GGA-PBEsol predicts that Vac_O^0 (site 1 of 4) in TiRu3O8 (P2/m) (48-site supercell, all Δμ = 0 relative to the elemental phases) has a ΔEf of 3.6 eV.
LDA gives a neutral In vacancy (site 3 of 5) in In5GaP6 (Cm) (36-atom cell, from the pure elements) (remark: doubtful: it includes the strain energy of another functional's geometry) a ΔEf of 4.5 eV.
HSE06 predicts that a (010)-oriented ZrGeO4 surface (P21/c) (d_slab = 7.0 Å) has a calculated band-gap energy of 4.5 eV.
r²SCAN predicts that a (100)-oriented Zr2Sb surface (I4/mmm) (d_slab = 4.1 Å) has a surface formation energy of 1.6 J/m^2.
HSE06 gives RbK2Tl3I6 (C2/m) an enthalpy of formation of -1.2 eV atom⁻¹.
r²SCAN predicts that a (001)-oriented GdS2 surface (P21/c) (d_slab = 11.6 Å) has a surface formation energy of 0.8 J/m^2.
GGA-PBEsol predicts that a (010)-oriented Au8CuGe2 surface (C2/m) (d_slab = 5.3 Å) has a surface formation energy of 0.9 J/m^2.
r²SCAN predicts that the (110) surface plane of schreibersite (Fe2NiP) (d_slab = 12.5 Å) has a surface formation energy of 1.4 J/m^2.
vdW-DF3-opt1 gives Pd3Ag4 (Immm) (remark: doubtful: it includes the strain energy of another functional's geometry) an enthalpy of formation of -0.1 eV atom⁻¹.
WC gives a (100)-oriented BaFeRhAs2 surface (I-4m2) (d_slab = 6.0 Å) a calculated band-gap energy of 0.0 eV.
r²SCAN gives a (100)-oriented Ti2Au3 surface (P4/nmm) (d_slab = 10.1 Å) a near-Fermi-level density of states (DOS, window half-width ≈ 0.2 eV) of 0.633 states/eV per atom, a spin polarization near EF of 13.13 % and a max. atomic spin moment ms of 1.082 μ_B.
v2-sregTM predicts that TiNbSn4 (I4/mcm) has a near-Fermi-level density of states (DOS, window half-width ≈ 0.4 eV) of 0.656 states/eV per atom.